Q: What does r2SCAN+rVV10 give for monoclinic CH$_4$LiO$_3$P [P2$_1$/c]?
A: The number of 2p electrons per oxygen atom in filled states is 5.1 and the oxygen 2p band centre (filled states only, valence band top at zero) is -2.28 eV.

Q: What does DFT-r2SCAN give for cubic ZrPdCuIn [F$\bar{4}$3m]?
A: The incompressibility is 141 GPa.

Q: What does DFT-r2SCAN give for tetragonal Ba$_2$Cu$_3$AuSb$_4$ [P$\bar{4}$m2]?
A: The Fermi-level DOS including spin-orbit effects is 0.35 per eV per atom.

Task: estimate the DFT-r2SCAN result for tetragonal HfTi$_2$PdN [P4/mmm].
Answer: perceptual lightness L* 76, a* -2, b* coordinate in CIELAB colour space -2 and C* 3

Task: estimate the DFT-r2SCAN result for tetragonal YGa$_2$Bi [P4/mmm].
Answer: formation energy per atom -0.42 eV/atom

Q: What does DFT-r2SCAN give for hexagonal Th$_7$Ru$_3$ [P6$_3$mc]?
A: The hyperbolic spectral bandwidth Δ(ħω) is 0.00 eV and the interband ε$_2$ averaged over 800–2500 nm is 77.

Task: estimate the DFT-r2SCAN result for LiAgPa2O6 [R3].
Answer: VB1–VB2 splitting 0.19 eV

Q: What does r2SCAN+U+rVV10 shifted to the HSE06 gap give for triclinic CuFeBr$_2$Cl$_2$ [P1]?
A: The refractive index n (λ → ∞) is 2.20, the electronic dielectric constant is 4.84, the index of refraction at 589 nm is 3.15, the Δn(λ → ∞) is 0.175, the 589 nm birefringence is 0.730 and the optical absorption edge at 1 μm⁻¹ (direct transitions only) is 2.15 eV.

Task: estimate the DFT-r2SCAN result for tetragonal Y$_2$Sc$_3$ [I4/mmm].
Answer: imaginary part of the dielectric constant due to interband transitions at 0.5 eV 61, imaginary part of the dielectric constant due to interband transitions at 0.75 eV 41, imaginary part of the dielectric constant due to interband transitions at 1 eV 31, imaginary part of the dielectric constant due to interband transitions at 1.25 eV 28, imaginary part of the dielectric constant due to interband transitions at 1.5 eV 21 and imaginary part of the dielectric constant due to interband transitions at 2 eV 12

Q: What does r2SCAN+rVV10 give for rhombohedral Bi$_2$Sn$_3$Se$_6$ [R$\bar{3}$m]?
A: The B/G is 1.67, the longitudinal elastic wave velocity (v$_l$) is 3.32 km/s, the speed of sound (transverse waves) is 1.91 km/s, the mean sound velocity v$_m$ is 2.13 km/s, the Debye characteristic temperature is 209 K and the κ$_L$,min is 0.43 W/(m·K).

Q: What does r2SCAN+rVV10 give for WMo2Te6 [P-6m2]?
A: The mass density is 7.93 g/cm³.

Task: estimate the r2SCAN+rVV10 result for Sr5As2OSe [Cmc21].
Answer: electric field gradient V$_{zz}$ at O 2.30 ×10²¹ V/m², (V$_{xx}$ − V$_{yy}$)/V$_{zz}$ at the O site 0.61, magnitude of the O quadrupole coupling constant 1.43 MHz, highest O NQR frequency 0.403 MHz, electric field gradient V$_{zz}$ at Se -1.45 ×10²¹ V/m² and (V$_{xx}$ − V$_{yy}$)/V$_{zz}$ at the Se site 0.83